Calculated properties

crystal	space group	functional	result
Cu3Te2Se	Cmcm	r²SCAN+rVV10, from the optical spectrum	Drude plasma frequency 3.10 eV
monoclinic Zn2LiCl5	P21	r²SCAN+rVV10	piezoelectric d coefficient for hydrostatic loading 0.5 pC/N; lowest eigenvalue of the piezoelectric strain tensor d_3jk (field along polar axis 3) -10.3 pC/N; maximum shear-mode piezoelectric charge coefficient 22.7 pC/N; highest piezoelectric coupling k² for thickness-shear vibration 8.5 %